Computed values

| Formula | Space group | System | Functional | Remark | Result |
|---|---|---|---|---|---|
| rhombohedral AuS2Y | R-3m | Y vacancy | r2SCAN+rVV10 with HSE06 band edges | further charges may be stable | zero-phonon transition energy for electron capture by the q = -2 defect 1.52 eV; reorganization energy for electron capture by the q = -2 defect 0.50 eV; avg. phonon energy (e⁻ capture at q = -2) 25 meV; lower bound on the electron–phonon coupling strength (Huang–Rhys S) for electron capture at defect charge -2 20.1; classical CC-diagram barrier to nonradiative electron trapping by a defect of charge -2 0.51 eV; Eem (radiative e⁻ capture, initial charge -2) 1.02 eV |
| trigonal Ca2O3Sr | P-3m1 | O vacancy, Wyckoff site 1b, x = 0, y = 0, z = 0.5 | r2SCAN with HSE06 band edges | further charges may be stable | zero-phonon transition energy for electron capture by the q = +2 defect 2.73 eV; reorganization energy for electron capture by the q = +2 defect 0.83 eV; avg. phonon energy (e⁻ capture at q = +2) 52 meV; lower bound on the electron–phonon coupling strength (Huang–Rhys S) for electron capture at defect charge +2 16.0; classical CC-diagram barrier to nonradiative electron trapping by a defect of charge +2 1.09 eV; Eem (radiative e⁻ capture, initial charge +2) 1.90 eV |